Computed values

* TiScO3 (R3c): SevenNet-l3i5 (machine-learned potential) elastic constant C44 62.55 GPa
* NaTl (P4/mmm, tetragonal), ordered, space group P4/mmm: DFT-PBE density of states within about 0.4 eV of the Fermi level 0.470 states/eV per atom
* Ba2LaAg5S6 (C2/m), -2.4% biaxial strain in the (001) plane: HSE06@PBE calculated band gap 2.25 eV
* CaCu5 (P6/mmm, hexagonal), under biaxial strain of +1% in the (11-20) plane: DFT-PBEsol (remark: doubtful) strain normal to the (11-20) plane -1.121 %
* YSc2N3 (C2/m, monoclinic), +0.75% axial strain in the [010] direction: PET-OMat-S (machine-learned potential) energy relative to the unstrained cell 0.673 meV/atom, uniaxial stress, positive in tension 2.314 GPa
* KNaCl2 (P-3m1, trigonal), under biaxial strain of +1.5% in the (0001) plane: rev-vdW-DF2 calculated smallest direct gap 4.832 eV
* NbW3S8 (Pmm2, orthorhombic), under biaxial strain of -0.5% in the (010) plane: PBE+D3(BJ) longest distance from S to its first shell of neighbours 2.446 Å, strain normal to the (010) plane 0.134 %
* Ca6SnGeO2 (P4/mmm, tetragonal): DFT-PBE calculated band gap 0.00 eV